{"formula": "amorphous Ga-Zn oxide (Ga:Zn = 1:5)", "case": "O atom (bonded to 1 Ga and 3 Zn; 2.45 Å from the defect) at an O vacancy (charge +2; the missing O was bonded to 1 Ga and 2 Zn; nearest metals Ga at 2.4 Å, Zn at 2.7 Å, Zn at 2.7 Å, Zn at 2.7 Å and Zn at 2.8 Å)", "xc": "r2SCAN", "remark": "such values missed their lab check; a learned potential made the glass", "quadrupole coupling C_Q of ¹⁷O [MHz]": -2.91, "field-gradient asymmetry η": 0.37}
{"formula": "β-phase Si₃N₄(0001), clean and reconstructed", "case": "recoil ejection of Si from the surface, Si knocked outward at 0° to the surface normal, starting 0.66 Å below the highest atom, 3 Si-N bonds to the substrate, 1.50 nm² supercell at 0 K", "xc": "RPBE on r2SCAN geometries", "remark": "not checked against measurements", "frozen-atom removal energy (to take neutral Si far away with every atom frozen) [eV]": 12.21}
{"formula": "(OH + H)/Si(100)-(2×1) (one pair per dimer, all OH on one side of the row)", "case": "N atom (bonded to 2 C and Hf; one of 4 alike) of intact adsorbed Hf(NEtMe)4, coverage = 0.42/nm2", "xc": "r2SCAN on r2SCAN+rVV10 geometries", "remark": "the surface is metastable, as it has a lower form; at best metastable, as a reacted form is lower", "Bader charge of N (ground state) [e]": -1.27, "Bader charge of N (with the core hole, counting its charge) [e]": -1.20, "adsorbate's gain of Bader electrons with the core hole (which overstates the charge transfer)": 0.11, "range of the initial-state N 1s shifts over the like atoms (highest less lowest) [eV]": 0.42}
{"formula": "ferroelectric orthorhombic HfO₂", "case": "(Y_{Hf}–v_{O}) defect complex, charge +2, spin 1/2, on the O site with 3 Hf at a mean 2.10 Å, about C1 symmetry, nucleus: Hf with 7 O at 2.08 to 2.23 Å, 2.11 Å from the atom with the most spin", "xc": "r2SCAN on HSE06 geometries", "remark": "the electron may be partly the host's own", "net spin on the atom (in its Voronoi cell) [electrons]": -0.007}
{"formula": "4H-SiC", "case": "Re_{Si} defect, 4H polytype, charge +1, spin 1, on the quasi-cubic site of Si, about C3v symmetry, nucleus: Si with 4 C at 1.87 to 1.91 Å, 3.09 Å from the atom with the most spin, mean of 3 alike", "xc": "DD-PBE0 on HSE06 geometries", "net spin on the atom (in its Voronoi cell) [electrons]": 0.023}
{"formula": "zincblende ZnS", "case": "Li_{Zn} defect", "xc": "DD-RSH-CAM", "remark": "a lower state may be missing; this method missed its lab check", "transition level above valence band (+1/-1) [eV]": 0.55, "transition level below conduction band (+1/-1) [eV]": 3.54}
{"formula": "amorphous In-Zn oxide (In:Zn = 2:1)", "case": "In atom (bonded to 5 O; 3.95 Å from the defect) at interstitial H (charge -1; as H on metal; nearest metals In at 1.7 Å, Zn at 1.8 Å, In at 2.1 Å, In at 3.3 Å and In at 3.4 Å)", "xc": "LAK on r2SCAN geometries", "remark": "such values missed their lab check, which had only other elements; a learned potential made the glass; usually not the lowest form at this charge", "quadrupole coupling C_Q of ¹¹⁵In [MHz]": -245}
{"formula": "α-cristobalite SiO2(101) with 4.9 single silanols per nm²", "case": "reaction O-Mn(iPr-amd)* + H2O → O-Mn(OH)* + HiPr-amd (co-reactant's ligand exchange; following O-H* + Mn(iPr-amd)2 → O-Mn(iPr-amd)* + HiPr-amd; the grafted Mn is bonded to one O and one OH of the surface; iPr-amd = N,N'-diisopropylacetamidinato), 1.63 nm² cell", "xc": "ωB97M-V//r2SCAN+rVV10", "remark": "r2SCAN+rVV10 missed its lab check on barriers; a higher saddle may lie on the way; a lower path may exist; the saddle may be that of another motion", "activation barrier (from the adsorbed state) [eV]": 0.53, "transition-state energy (relative to the separated reactants) [eV]": -0.23, "reverse barrier (from the adsorbed products) [eV]": 0.82, "overall barrier (largest rise from any state to a later one, desorption included) [eV]": 1.72}
{"formula": "amorphous In-Ga-Zn oxide (In:Ga:Zn = 1:3:2)", "case": "Ga atom (bonded to 4 O at 1.83 to 1.94 Å), defect-free, quenched sample 6", "xc": "HSE06 on r2SCAN geometries", "remark": "such values missed their lab check; a learned potential made the glass", "quadrupole coupling C_Q of ⁷¹Ga [MHz]": 22.5}
{"formula": "a bilayer of α-In2Se3-type Ga2Te3 (fourfold side up) on α-In2Se3-type Ga2Te3 (fourfold side down) in AbBcA CaBbC stacking", "case": "sites lettered from the bottom, anions in capitals", "xc": "r2SCAN+rVV10", "remark": "not checked against measurements; a layer's own planes slip at some shifts, so it may keep its form only by symmetry", "energy relative to AbBcA BcAaB stacking [meV per unit cell]": 19.22, "interlayer spacing between the facing atomic planes [Å]": 3.442, "interlayer shear mode of rigid layers [cm-1]": 9.9, "interlayer breathing mode of rigid layers [cm-1]": 18.8}
{"formula": "initially bare tetragonal SrTiO3(001), SrO-ended, after replacing 14.9 O per nm² by S", "case": "cell area 1.21 nm²", "xc": "r2SCAN+rVV10", "remark": "a rebuilt layer, which a real surface needn't reach; the slab may be too thin", "mean Bader charge before the modification (lifted surface Ti bonded to 5 S of the added atoms) [e]": 2.32, "mean Bader charge after the modification (lifted surface Ti bonded to 5 S of the added atoms) [e]": 1.97, "mean length of the intact back bonds to O before the modification (lifted surface Ti bonded to 5 S of the added atoms) [Å]": 1.948, "mean length of the intact back bonds to O after the modification (lifted surface Ti bonded to 5 S of the added atoms) [Å]": 1.839}
{"formula": "Cu(P(CH3)3)(acac) adsorbed on Al/Cu-terminated θ-CuAl2(101)", "case": "acac: acetylacetonate", "xc": "rev-vdW-DF2", "remark": "some starts fell apart, so it may be short-lived", "zero-point energy change on adsorption [eV]": 0, "net Bader charge on the adsorbate [e]": -0.89, "work function change on adsorption (one adsorbate per 1.88 nm²) [eV]": -1.21, "highest harmonic wavenumber of the adsorbate [cm-1]": 3110}
{"formula": "amorphous oxide with a metal composition of In:Ga:Zn = 3:1:1", "case": "O atom (bonded to 1 In and 2 Ga; 3.44 Å from the defect) at interstitial H (charge +1; as a hydroxyl; nearest metals In at 2.6 Å, Ga at 2.7 Å, In at 2.7 Å, In at 2.8 Å and In at 2.8 Å)", "xc": "LAK on r2SCAN geometries", "remark": "such values missed their lab check; a learned potential made the glass", "quadrupole coupling C_Q of ¹⁷O [MHz]": 4.84}
{"formula": "lone Ag adatom at a square-microfaceted A step on Ir(111)", "xc": "transition-state theory on PBEsol with r2SCAN+rVV10's prefactor", "remark": "the same calculation in r2SCAN+rVV10 missed its lab check on barriers; only a scale, as the barrier is under 3 kT", "rate per path of descending the step by a hop (400 °C) [s⁻¹]": 6.6e+10}
{"formula": "Y diffusion along the coincidence-site-lattice interface between Rh(111) and O-terminated α-quartz SiO₂(0001)", "case": "13:4 surface unit cells, twist angle 13.9°, in-plane strain in SiO₂ of -1.5% and -1.5%", "xc": "RPBE", "remark": "the same calculation in r2SCAN missed its lab check; an idealized interface", "energy of the substitutional Y above the most stable state of Y there [eV]": 0.73, "energy of the pair of substitutional Y and a vacancy on Rh sites above the most stable state of Y there [eV]": 0.00}
{"formula": "Ni(acac)2 adsorbed on Ni/Si-terminated NiSi(111) precovered with 2.6 H per nm²", "case": "1.54 nm² cell, acac: acetylacetonate", "xc": "RPBE//rev-vdW-DF2", "remark": "the same calculation in rev-vdW-DF2 missed its lab check on clean surfaces; it binds differently on the clean surface", "change in adsorption energy from the clean surface (positive if weaker) [eV]": 0.11}
{"formula": "reactant complex of the gas-phase reaction MoH2Cp2 + C6H5OH → MoH2(OC6H5)Cp + CpH", "case": "singlet; second reactant: a molecular model of a phenolic hydroxyl; surface modeled: an oxidised carbon mask, or a resist", "xc": "ωB97X-D3(BJ)", "entropy at 298 K and 1 bar relative to the separated reactants [J/(mol K)]": -157.4, "total Hirshfeld charge on the first reactant's atoms [e]": 0.09}
{"formula": "tetragonal Al₃Ru₂", "sg": "I4/mmm", "case": "randomly distributed substitutional Ru on Al sites, defect concentration 10% on the Al sublattice, 6.0 per 100 sites overall, FM starting configuration", "xc": "r2SCAN on PBEsol geometries", "remark": "this functional tends to overestimate metals' moments", "density of states at the Fermi level [states/(eV atom)]": 0.38}
{"formula": "single Nb-for-Ni substitution 1.4 Å under the terminating Al plane of NiAl(100)", "xc": "RPBE on rescaled rev-vdW-DF2 geometries", "remark": "the same calculation in rev-vdW-DF2 missed its lab check on pure metals; the clean slab may be magnetic; metastable, as a structure with a displaced host atom lies lower", "substitution energy (Nb taken from solid Nb, Ni returned to ferromagnetic solid Ni) [eV]": 1.43}
{"formula": "the aqueous cleavage of the Si-O bond of Si(OH)3-OSiH3 (a cluster model of SiO2) by acid hydrolysis with H3O⁺", "case": "6 further explicit waters, etchant at 1 mol/L, an alternative to the lowest path found, associative path", "xc": "ωB97M-V/SMD//B3LYP-D4", "remark": "this method missed its lab check; probably too high, as the hydronium must stay beside the bond", "Gibbs energy barrier at 25 °C (largest rise from the reactants or any minimum reached first) [kJ/mol]": 75.4}
{"formula": "bare non-crystalline Al₂O₃", "case": "C atom (bonded to 3 H and C) of intact adsorbed acetic acid, coverage = 0.90/nm2", "xc": "r2SCAN ΔSCF on r2SCAN+rVV10 geometries", "remark": "not checked against measurements; one small patch, and a learned potential made the glass; at best metastable, as a reacted form is lower", "core-level C 1s binding-energy shift (relative to C bonded to 3 H and C in gaseous AcOH) [eV]": 0.38, "initial-state part of the C 1s shift (relative to C bonded to 3 H and C in gaseous AcOH) [eV]": 1.25, "final-state (screening) part of the C 1s shift (relative to C bonded to 3 H and C in gaseous AcOH) [eV]": -0.87}
{"formula": "diamond-cubic Ge", "sg": "Fd3̄m", "case": "(In_{Ge}–N_{Ge}) defect complex, spin-1/2 defect with charge -1, symmetry close to C3v, in the experimental host lattice", "xc": "PBEsol on HSE06 geometries", "remark": "the cell is far too small for this state; sensitive to the k-mesh", "net spin on all the Ge atoms [electrons]": 0.94, "net spin on all the In atoms [electrons]": 0.02, "net spin on all the N atoms [electrons]": 0.05}
{"formula": "a free-standing (100) film of 6 cation layers cut from non-polar orthorhombic (Pbcn) ZrO2", "case": "indexed on a 5.0 × 5.6 × 5.2 Å cell, with 1 × (O replaced by NH) on each face per 29 Å² cell", "xc": "PBEsol on r2SCAN+rVV10 geometries", "remark": "not checked against measurements; the Pbcn crystal isn't quite a minimum; it may have no barrier to the lower form; sensitive to the arrangement of H; only metastable", "magnitude of the difference between its faces' vacuum levels [eV]": 0.00}
{"formula": "amorphous indium gallium oxide with an atomic In:Ga ratio of 2:1", "case": "O atom (bonded to 3 In and 1 Ga; 2.89 Å from the defect) at interstitial H (charge +1; as a hydroxyl; nearest metals Ga at 2.6 Å, In at 2.7 Å, In at 2.8 Å, In at 2.8 Å and Ga at 3.1 Å)", "xc": "HSE06 on r2SCAN geometries", "remark": "such values missed their lab check; a learned potential made the glass; the sign means little, as η is near 1", "quadrupole coupling C_Q of ¹⁷O [MHz]": -2.46}
{"formula": "initially bare GaN(10-10), after replacing 2 N by 3 O at 3.0 places per nm²", "case": "reaction 2 N(surface) + 3 H2O(g) → 3 O(surface) + 2 NH3(g), cell area 0.99 nm²", "xc": "r2SCAN+rVV10", "remark": "not checked against measurements", "mean reaction energy (from zero up to this coverage) [eV]": -3.09, "mean reaction energy (from 2.0 per nm² up to this coverage) [eV]": -2.75}
{"formula": "BAs", "sg": "F-43m", "case": "under a constant hydrostatic pressure of 8 GPa, in shear on (111) along [11-2], other stresses relaxed, stress and strain counted from the hydrostatic state", "xc": "RPBE", "true shear stress (at 1.4% shear strain) [GPa]": 1.63, "true shear stress (at 3.5% shear strain) [GPa]": 3.97, "true shear stress (at 7% shear strain) [GPa]": 7.54, "true shear stress (at 10.5% shear strain) [GPa]": 10.6, "true shear stress (at 14% shear strain) [GPa]": 13.0, "true shear stress (at 17.5% shear strain) [GPa]": 14.7}
{"formula": "decomposition of adsorbed Al(Me-amd)(C₂H₅)₂ to surface-bound Al(Me-amd)(C₂H₅) and C₂H₅ fragments over Al/Ru-terminated RuAl(110)", "case": "Me-amd: N,N'-dimethylacetamidinate", "xc": "rev-vdW-DF2", "remark": "this method puts whole depositions too far uphill", "reaction energy (each species adsorbed separately) [eV]": -0.37}
{"formula": "orthorhombic TiSi", "sg": "Pnma", "case": "vacancy-mediated gallium diffusion, on the Si site, paired with a V_Si, axes b < c < a", "xc": "optB86b-vdW on r2SCAN geometries", "remark": "the same calculation in r2SCAN missed its lab check", "activation energy of diffusion at a fixed vacancy concentration [eV]": 2.81}
{"formula": "cleavage of bromine from surface-bound SiBr₃I, with SiBr₂I and Br both staying adsorbed, on Mo₅Si₃(110) terminated by silicon", "xc": "r2SCAN+rVV10//rev-vdW-DF2", "remark": "the same calculation in rev-vdW-DF2 missed its lab check; DFT didn't follow the whole path", "activation barrier from the adsorbed reactant [eV]": 0.18, "energy of the transition state relative to the gas-phase reactant [eV]": -0.59}
{"formula": "the gas-phase ion-pair formation e⁻ + Co(CO)2(NO)(NCMe) → Co(CO)2(NCMe)⁺ (rearranged) + NO⁻ + e⁻", "case": "NCMe: acetonitrile", "xc": "ωB97M-V//ωB97X-D3(BJ)", "remark": "not checked against measurements; spin-contaminated", "thermochemical threshold energy at 0 K [eV]": 7.02}
{"formula": "gas-phase reaction W(CO)5(PF3) → W(CO)5 + PF3", "xc": "a collision-limit estimate on ωB97M-V//PBE0-D3(BJ)", "remark": "not checked against measurements", "log10 of an upper bound on the high-pressure rate constant in s⁻¹ (200 °C)": -1.2, "log10 of an upper bound on the high-pressure rate constant in s⁻¹ (300 °C)": 2.3, "log10 of an upper bound on the high-pressure rate constant in s⁻¹ (400 °C)": 4.7}
{"formula": "Mo deposition on an Mo(110) substrate by thermal ALD with sequential exposures to Mo(CH₂CHCH₂)₄ and then H₂O", "case": "doses: 10 Pa for 2 s then 100 Pa for 10 s, with 5 s purges", "xc": "a mean-field microkinetic model on optB88-vdW//rev-vdW-DF2 (worse than guessing on published processes)", "remark": "this model missed its lab check; the precursor already loosens a ligand as it lands; the model has no sink for the precursor's carbon, so any that stays limits growth; saturation is unsure, as dense layers rebuild the surface; self-limited growth, with solid Mo2C favoured", "net Mo growth per cycle (400 °C) [atoms/nm²]": 0.56}